DFT results

CH3C(CH)OH* → CH2C(CH)OH* + H* on Ru(10-15) by optB88-vdW//rev-vdW-DF2 (remark: not checked against measurements) => reaction energy (each species adsorbed separately) -0.19 eV
MoO2Br* → MoOBr* + O* on Mo(110) by RPBE//rev-vdW-DF2 (remark: this method puts whole depositions too far uphill) => reaction energy (each species adsorbed separately) -0.71 eV